Compound, System, Functional, Remark, Log10 of the uptake rate on Cu(111) over that on SiOCH (150 °C), Log10 of the uptake rate on Cu(111) over that on SiOCH (250 °C), Log10 of the uptake rate on Cu(111) over that on SiOCH (350 °C)
clean Cu(111) vs. SiOCH modelled as methylated a-SiO₂ with 2.8 Si-CH₃/nm² and 1.4 OH/nm², "initial uptake of bis(cyclopentadienyl)ruthenium after the inhibitor (dimethylamino)trimethylsilane (100 Pa; a layer with a one-molecule gap in each cell wherever it stays, which leaves SiOCH with none), precursor at 10 Pa", transition-state theory on r2SCAN+rVV10 (no better than guessing on published processes), "this method missed its lab check on sticking probabilities; first steps on ideal surfaces, not a film's selectivity; one patch of a glass that a learned potential made; the slab may have a lower form; this approach missed its lab check on selectivity; uptake on Cu(111) may be too high; uptake on SiOCH may be too low", 18.2, 14.0, 11.1